DFT results

crystal  space group  case  method  remark  result
ordered Al2Se2.5S0.5  P1, no. 1  -  r2SCAN meta-GGA  -  formation energy per atom -1.05 eV atom⁻¹
MoPt8  I4/mmm, no. 139  -  DFT (PBEsol)  -  bulk elastic modulus 291 GPa
NbPt2Al  P4/mmm, no. 123  -  AM05  -  formation energy per atom -0.83 eV atom⁻¹
TaZnGaSi  I-4m2, no. 119  -  SCAN  doubtful: it includes the strain energy of another functional's geometry  formation energy per atom -0.12 eV atom⁻¹
Cs2ZnSnTe4  I-42m, no. 121  -  PET-OMat-S (machine-learned potential)  -  elastic stiffness constant C44 5.09 GPa; Poisson's ratio ν_H in the Hill approximation 0.262; longitudinal acoustic velocity (polycrystalline average) 2.201 km s⁻¹; speed of sound (shear waves, polycrystal) 1.250 km s⁻¹; Debye temperature Θ_D from the average sound velocity 120.4 K
LaPd2Sb  R-3m, no. 166  -  r2SCAN meta-GGA  -  N(E) within ~0.2 eV of E_F 0.358 states/eV per atom; Fermi-surface average of v_F 6.586 10⁵ m/s; Drude plasma energy ħω_p averaged over directions 4.510 eV; free-carrier plasma energy in the ab plane 4.969 eV; ω_p ∥ c 3.411 eV; ρ × λ (directional average) 17.63 10⁻¹⁶ Ω m²
PbGe8Si3  P3m1, no. 156  at 4 GPa  MS2  -  atomic volume 22.2 Å³/atom
ordered In0.5Ga0.5P0.5Sb0.5  P3m1, no. 156  sheared by +6.75% between the [0001] and [1-100] axes  r2SCAN meta-GGA  without LO-TO splitting  highest phonon wavenumber at q = 0 (without LO–TO splitting) 329 1/cm
Rb2Cd2SSe2  C2/m, no. 12  -  optB86b-vdW  -  electron band mass 0.20 m_0
Ga3P2Sb  P3m1, no. 156  -  r2SCAN meta-GGA  -  atomic volume 23.0 Å³/atom
corundum-type V2O3  R-3c, no. 167  -  rVV10  -  net spin moment 0.49 μ_B/atom
Sr2AuO2Br  R-3m, no. 166  -  r2SCANh  -  calculated smallest valence-to-conduction band gap at the same k-point 3.679 eV